First-principles data

| compound | symmetry | system | method | remark | result |
|---|---|---|---|---|---|
| 2H-AlN | - | defect pair of a vacancy on the nitrogen sublattice and scandium at the aluminum position, charge 0, spin 1/2, about Cs symmetry, nucleus: N with 4 Al at 1.88 to 1.90 Å, 4.23 Å from the atom with the most spin, mean of 2 alike | r2SCAN on HSE06 geometries | in a test radical the isotropic part was over 25% off the all-electron value | a$_{iso}$(¹⁴N) 3.67 MHz; dipolar hyperfine coupling T of ¹⁴N (A∥ = A$_{iso}$ + 2T) 0.54 MHz |
| h-BN | - | defect pair of carbon at the nitrogen position and beryllium at the boron position, at the measured lattice, charge 0, spin 1, about C2v symmetry, nucleus: N with 2 B at 1.41 to 1.42 Å and 1 Be at 1.51 Å, 2.75 Å from the atom with the most spin, mean of 2 alike | PBEsol on HSE06 geometries | the ground state is unsure | a$_{iso}$(¹⁴N) 2.85 MHz; dipolar hyperfine coupling T of ¹⁴N (A∥ = A$_{iso}$ + 2T) 1.42 MHz; ¹⁴N NQCC -1.72 MHz; net unpaired spin inside the atomic Voronoi polyhedron 0.053 electrons |
| wurtzite GaN | P63mc | As on N's site next to Fe on Ga's site, charge +1, spin 2, about C3v symmetry, nucleus: N with 4 Ga at 1.97 to 2.00 Å, 2.66 Å from the atom with the most spin | DD-PBE0 on HSE06 geometries | may be spin-contaminated | a$_{iso}$(¹⁴N) 0.90 MHz; dipolar hyperfine coupling T of ¹⁴N (A∥ = A$_{iso}$ + 2T) 0.40 MHz; ¹⁴N NQCC 0.28 MHz; net unpaired spin inside the atomic Voronoi polyhedron 0.019 electrons |